Ru2NiSi6 (P-3m1) | LAK | density of states N(E) averaged over approximately EF ± 0.2 eV 0.395 states/eV per atom